Computed values

Compound; Space group; Case; Method; Remark; Result
ordered W0.4Mo0.6S1.8Se0.2; Cm; -; TASK; -; hole effective mass m_h* harmonically averaged over directions 0.682 mₑ
MgCd2STe2; P3m1; -; r2SCAN+D4; -; hole effective mass m_h* harmonically averaged over directions 0.319 mₑ
AsSe2; C2/m; sheet, number of layers: 5; r2SCAN+D3(BJ); -; hole effective mass m_h* harmonically averaged over directions 0.292 mₑ
Ga2Te5; C2/m; -; r2SCAN+D4; -; hole effective mass m_h* harmonically averaged over directions 0.305 mₑ
Al2Ga3N3As2; C2; -; LDA; -; hole effective mass m_h* harmonically averaged over directions 1.318 mₑ
CsScCdCl6; P312; -; r2SCAN; doubtful; hole effective mass m_h* harmonically averaged over directions 6.643 mₑ
GaAl2PSb2; Imm2; -; r2SCAN; -; "hole effective mass m_h* harmonically averaged over directions 0.195 mₑ; polycrystalline shear modulus in the Voigt-Reuss-Hill approximation 38.16 GPa; VRH-averaged elastic modulus E 95.28 GPa; Hill-averaged Poisson ratio 0.248; longitudinal sound speed in the polycrystalline material 5.190 km s⁻¹; speed of sound (shear waves, polycrystal) 3.003 km s⁻¹"
Rb2KTaNb2O9; P3m1; -; LDA; -; "hole effective mass m_h* harmonically averaged over directions 1.405 mₑ; energy relative to the composition-weighted average of Rb2KNb3O9 and Rb2KTa3O9 in their P3m1 forms 1.809 meV atom⁻¹"
TlSe-type KInS2; I4/mcm; -; MGGAC; -; hole effective mass m_h* harmonically averaged over directions 1.081 mₑ
MgBrAt; C2/m; -; HSEsol; doubtful; hole effective mass m_h* harmonically averaged over directions 0.617 mₑ
Tl2SeBr6; I4/m; -; PBEsol; doubtful; hole effective mass m_h* harmonically averaged over directions 1.085 mₑ
Cs2ThIBr5; I4mm; -; HSE06; -; "hole effective mass m_h* harmonically averaged over directions 1.251 mₑ; energy relative to the composition-weighted average of Cs2ThI6 and Cs2ThBr6 in their Fm-3m forms 1.974 meV atom⁻¹"
ordered RbBe4As2.5P0.5; P2/m; -; r2SCAN; -; "hole effective mass m_h* harmonically averaged over directions 0.335 mₑ; energy relative to the composition-weighted average of RbBe4P3 and RbBe4As3 in their R-3m forms 5.537 meV atom⁻¹"
BaTlAs; P3m1; -; r2SCAN+D4; -; hole effective mass m_h* harmonically averaged over directions 0.310 mₑ
NaInSe2; R-3m; -; PBEsol; -; hole effective mass m_h* harmonically averaged over directions 0.578 mₑ
ilmenite-type MgGeO3; R-3; -; AM05; -; hole effective mass m_h* harmonically averaged over directions 1.966 mₑ
BaGaAlTe4; P4/nbm; -; rev-vdW-DF2; -; hole effective mass m_h* harmonically averaged over directions 0.640 mₑ
ordered Sb2Se0.25S1.25Te1.5; Cm; -; r2SCAN+D3(BJ); -; hole effective mass m_h* harmonically averaged over directions 0.686 mₑ
In4Ga2Te3Se3; Cm; -; LDA; -; hole effective mass m_h* harmonically averaged over directions 0.218 mₑ
Ag2Cu3F8; C2/m; -; r2SCAN+rVV10; doubtful; hole effective mass m_h* harmonically averaged over directions 2.123 mₑ
Rb2BaCd2S4; C2/m; -; AK13; doubtful; hole effective mass m_h* harmonically averaged over directions 2.222 mₑ
USb2O6; C2/m; sheet, thickness 1 layer; LDA; doubtful; hole effective mass m_h* harmonically averaged over directions 2.378 mₑ
ordered Zr0.25Ti0.75SiO4; C2; -; r2SCAN; -; "hole effective mass m_h* harmonically averaged over directions 1.552 mₑ; energy relative to the composition-weighted average of ZrSiO4 and TiSiO4 in their I41/a forms 13.37 meV atom⁻¹"
ordered ZnSe0.25Te0.5S0.25; Cm; -; PBEsol; -; "hole effective mass m_h* harmonically averaged over directions 0.251 mₑ; polycrystalline shear modulus in the Voigt-Reuss-Hill approximation 26.13 GPa; VRH-averaged elastic modulus E 68.24 GPa; maximum zone-centre vibrational frequency of the computational cell 284.8 cm^-1; energy relative to the composition-weighted average of Zn4SeTe3 and Zn4SeS3 in their Cm forms 30.96 meV atom⁻¹; Hill-averaged Poisson ratio 0.306"
Pb3S2Se; Immm; -; LAK; doubtful; hole effective mass m_h* harmonically averaged over directions 0.168 mₑ
HfP2O6F2; P-3m1; -; HSE06+D3; -; hole effective mass m_h* harmonically averaged over directions 2.121 mₑ
PbGeI4; C2/m; sheet, number of layers: 3; r2SCAN+rVV10; doubtful; hole effective mass m_h* harmonically averaged over directions 0.821 mₑ
SnPbGe10S2Se10; Cm; -; r2SCAN; -; "hole effective mass m_h* harmonically averaged over directions 0.288 mₑ; energy relative to the composition-weighted average of SnGe5SSe5 and PbGe5SSe5 in their Pm forms 0.073 meV atom⁻¹"
TeAsCl; P3m1; sheet, 2 layers; GLLB-SC; -; hole effective mass m_h* harmonically averaged over directions 0.889 mₑ
MnGe4Se5; I4; -; r2SCAN; -; "hole effective mass m_h* harmonically averaged over directions 0.114 mₑ; maximum spin magnetic moment on a single atom 4.365 μ_B"
ordered LaIn0.5Ga0.5O3; P21/c; -; r2SCAN; doubtful; hole effective mass m_h* harmonically averaged over directions 2.939 mₑ
PbGe3STe2Se; Cm; -; LDA; -; hole effective mass m_h* harmonically averaged over directions 0.402 mₑ